Simulation summary

rev-vdW-DF2//r²SCAN+rVV10 gives the reaction [C2H3O2]* + Hf(MeCp)2Me(OMe) → Me* + [C2H3O2]Hf(MeCp)2(OMe) (Hf(MeCp)2Me(OMe) = methoxo(methyl)bis(methylcyclopentadienyl)hafnium) at a full inhibitor layer of acetic acid (bound by AcOH + OH* → C2H3O2* + H2O; 3.4 per nm²), less one molecule per cell, on amorphous SiO2 with 4.1 OH per nm² (1.45 nm² cell) (remark: not checked against measurements; one patch of a glass that a learned potential made; the slab has a lower form) a ΔE, separated reactants → adsorbed products of -1.41 eV.

DFT-r2SCAN predicts that an O atom (bonded to 3 In and 1 Zn; 2.57 Å from the defect) at an O vacancy holding two H (charge +2; as one H on metal and a hydroxyl; the missing O was bonded to 4 In and 1 Zn; nearest metals Zn at 2.0 Å, In at 2.3 Å, In at 2.6 Å, In at 2.7 Å and In at 2.8 Å) in a-In-Zn-O (cation ratio In:Zn = 5:1) (remark: not checked against measurements; a learned potential made the glass; without the cell's charged background, about 0.2 eV higher per unit of positive charge; with the core hole its sign may differ) has an O 1s binding energy shift without final-state effects, relative to the O average in the defect-free film of 0.08 eV and a ΔE_B(O 1s, initial state) with respect to the same site in the defect-free cell of 0.42 eV.

r²SCAN+rVV10 gives one Li atom on free-standing monolayer 1H-MoS2 with two S vacancies, one in each face and as close as they can be, at 4% biaxial tension (where it lands, in a periodic sheet of 79 atoms) a HOMO energy relative to the vacuum level on the atom's side of -5.34 eV and an absolute LUMO level on the vacuum scale, atom side of -4.75 eV.

DFT-r2SCAN predicts that a free-standing 1.18 nm thick (001) film of NbAs [I41md] (non-symmetric slab, 8 layers of atoms, niobium-terminated upper face decorated with ordered hydrogen adatoms (8.3 nm⁻²), at 300 K, current parallel to the more resistive <100> axis in the film plane) (remark: not checked against measurements; magnetic here, unlike the bulk, perhaps spuriously; functionals differ widely on its moments) has a ballistic Landauer conductance per width of 3.44 G₀/nm, a ballistic electrical conductance divided by cross-section area of 0.226 ×10¹⁵ S/m², a conductance per unit cross section relative to bulk in the ballistic limit of 4.49, a ratio of electrical conductivity to that of the bulk for a common constant relaxation time of 2.80, a percentage of ballistic conductance carried by majority-spin electrons of 46 % and a ballistic conductance normalised by that of the bare film for the same transport direction of 0.904.

DFT-r2SCAN gives Bi on In's site in bixbyite In2O3 [Ia-3] (on the In site with 6 O neighbours at a mean 2.19 Å, net spin 0 μB at charge +2 and 1 μB at charge +1, in a metastable form at charge +2) (remark: from an extrapolated curve; such barriers missed their lab check, and real ones can be far lower) a classical activation energy for electron capture at charge +2, from the CC diagram of 0.00 eV and a Marcus barrier for electron capture in charge state +2 of 0.00 eV.

transition-state theory on ωB97M(2)//PBE0-D3(BJ) gives the gas-phase reaction SiMe3(NHEt) → SiHMe3 + HN=CHMe (remark: not checked against measurements) a log10 k_uni (s⁻¹) in the high-pressure limit at 200 °C of -24.3, a log10 k_uni (s⁻¹) in the high-pressure limit at 300 °C of -17.9 and a log10 k_uni (s⁻¹) in the high-pressure limit at 400 °C of -13.3.

r²SCAN+rVV10 predicts that initially clean Al(100) after adsorption of 25.1 H atoms per nm² (lateral cell area of 1.27 nm²) (remark: a rebuilt layer, which a real surface needn't reach; from a provisional projection) has an avg. ICOHP (Al–Al back bonds, intact), before modification, surface Al binding 3 added H of -2.05 eV and an avg. ICOHP (Al–Al back bonds, intact), after modification, surface Al bound to 3 added H of -1.42 eV.

r²SCAN ΔSCF predicts that a Ga atom (with a share of the trapped electrons; neighbours O at 1.89, 1.90 and 1.93 Å; nearest metal In at 2.61 Å; 1.55 Å from the defect) at an O vacancy (charge 0; the missing O was bonded to 1 In and 2 Ga; nearest metals In at 1.1 Å, Ga at 1.5 Å, Ga at 3.2 Å, Ga at 3.3 Å and Ga at 3.4 Å) in a-InGaZnO (In:Ga:Zn = 1:4:1) (remark: not checked against measurements; a learned potential made the glass; includes a lasting rearrangement of the glass) has a ΔE_B(Ga 2p) with respect to the pristine-film Ga average of 0.14 eV.